Simulation summary

MoOCl$_3$* → MoOCl$_2$* + Cl* on Mo(110) with 8.0 × 10¹⁴ Cl atoms/cm² present beforehand, 1.12 nm² cell
functional: r2SCAN+rVV10//rev-vdW-DF2
remark: the same calculation in rev-vdW-DF2 missed its lab check on clean surfaces' barriers; the barrier may be too high, as the path starts above the reactants' lowest state
energy of the transition state relative to the gas-phase reactant: -0.16 eV
energy of the transition state less that on the clean surface, both relative to the gas: 5.41 eV

Rh(CH$_2$CHCH$_2$)$_3$* dissociation to Rh(CH$_2$CHCH$_2$)$_2$(CH$_2$CHCH)* + H* on CH$_2$CHCH$_2$/Rh(111) with 1.9 CH$_2$CHCH$_2$ species/nm², 1.57 nm² cell
functional: RPBE//rev-vdW-DF2
remark: the barrier may be far too high, as the path may not begin at the reactant's lowest pose; any barrier to entering the layer is left out
energy of the transition state relative to the gas-phase reactant: 1.43 eV

the reaction CH3CH2OH* → CH2CH2OH* + H* on Ru(0001) precovered with 1.3 hfac per nm², 1.59 nm² cell, hfac: hexafluoroacetylacetonate
functional: rev-vdW-DF2
remark: this method missed its lab check on clean surfaces' barriers; any barrier to entering the layer is left out
energy of the transition state relative to the gas-phase reactant: -0.57 eV